First-principles data

compound, symmetry, functional, paramagnetic Curie temperature θp [K], measured
1T-lithium titanium disulfide, -, r2SCAN meta-GGA, 254, -
Fe2Sb2Sn, #15, r2SCAN meta-GGA, 329, -
K2Fe(HPO4)(H2PO4)F2, P21, r2SCAN+U, -1.7, -
RbWF6 (rubidium hexafluorotungstate(V)), #2, r2SCAN+U, -0.31, -
NaGdMo2O8, I-4, r2SCAN meta-GGA, -0.46, -
Cs3MnS3, #64, r2SCAN meta-GGA, -498, -
CuO, I4/m, r2SCAN meta-GGA, -207, -
Cl6CrLiRb2, #164, r2SCAN+U+rVV10, -8.6, -
ordered K0.5Na0.5FeCl4, #12, r2SCAN+U+rVV10, -6.5, -
Co2Sc2Ti, #71, r2SCAN meta-GGA, -28, -
C4CaMn3O12, #155, r2SCAN+U, -17, -
RuY8, #189, r2SCAN meta-GGA, -15, -
Cl12ReSe2, #43, r2SCAN+rVV10, -8.0, -
MnZrTaO6, P42nm, r2SCAN+U, -26, -
8H hexagonal perovskite Ba2CrO6Ta, -, r2SCAN meta-GGA, -321, -
Fe3H6O14S2Tl, #166, r2SCAN+U, -421, Curie-Weiss temperature -813 K (jarosite)
BaF6W, #12, r2SCAN+U, 1.1, -
AgCa2F6, #2, r2SCAN meta-GGA, 5.4, -
Ca2MnO6Zr, #14, r2SCAN+U, -37, -
CsRhF6, R-3, r2SCAN meta-GGA, -8.8, -
GdMnSe3Tl, #63, r2SCAN meta-GGA, -160, -
ScZrMoO6, P42nm, r2SCAN+U, -2.9, -
Ba2FeO4, #14, r2SCAN+U, -12, -
BiMnSbO6, P-31c, r2SCAN+U, -30, -